Simulation summary

Ti2Ni9Ga (P4/mmm) by r²SCAN -> reflectance (450 nm) 64 %, reflectance (550 nm) 65 %, reflectance (633 nm) 68 %, reflectance (650 nm) 68 %
B2 Sb1 Ti5 (I4/mcm) by r²SCAN -> bulk modulus 141 GPa
La3Sb2O (Pnma) by r²SCAN+rVV10 -> nearest neighbours (La–O) 2.33 Å, nearest neighbours (La–Sb) 3.22 Å
Al1 Pd4 Sc2 Y1 (R3̄m) by r²SCAN -> mean Bader charge (Y) 1.69 e, mean Bader charge (Sc) 1.59 e, mean Bader charge (Pd) -1.57 e, mean Bader charge (Al) 1.41 e
RbCrP2SeS6 (C2) by HSE06 -> calculated band gap 3.07 eV
Mo1 Na3 O8 Y3 (C2/m) by r²SCAN+U -> calculated band gap 1.65 eV
Se2 Si1 Te1 Y4 (P2/m) by r²SCAN+rVV10 -> band centre from the Fermi level (filled shells, Te 5p) -4.34 eV, electrons per atom (filled shells, Se 4p) 4.6, band centre from the Fermi level (filled shells, Se 4p) -4.79 eV
Ca2InGa2 (Cmmm) by r²SCAN -> shear modulus 27.7 GPa, Young's modulus 68.0 GPa, Poisson ratio 0.23, density 4.56 g/cm³, hydrostatic bulk modulus 38.5 GPa, universal anisotropy index 2.4